Simulation summary

Pr3Sn5 (Cmcm), (111) surface; r2SCAN; E_vac − E_F: 3.96 eV